Calculated properties

Q: What does DFT-PBEsol give for ZnHg₄CdSe₃Te₃ (Cm, no. 8)?
A: The energy of mixing from Cd5ZnSe3Te3 and Hg5ZnSe3Te3 in the Cm structure is -3.104 meV/atom.

Task: estimate the DFT-PBEsol result for ZnHg₃Cd₂Se₃Te₃ (Cm, no. 8).
Answer: energy of mixing from Cd5ZnSe3Te3 and Hg5ZnSe3Te3 in the Cm structure -1.547 meV/atom